DFT results

Crystal & Symmetry & Theory & Formation energy per atom [eV/atom] \\
\hline
Pb$_{6}$SSe$_{3}$Te$_{2}$ & Pm & LDA & -0.47 \\
Ti3TaSi8 & Cm & r2SCAN & -0.49 \\